Computed values

compound & method & remark & (2+/1+) double donor level above the valence band [eV] & (2+/1+) double donor level below the conduction band [eV] & vacuum-referenced (+2/+1) charge transition level [eV] \\
\hline
through-layer Se divacancy on neighbouring sites of the two faces of free-standing single-layer 1T-PtSe$_{2}$ & dielectric-dependent range-separated hybrid r2SCAN & an unsure charge correction; such values missed their lab check & -0.06 & 2.53 & -6.50 \\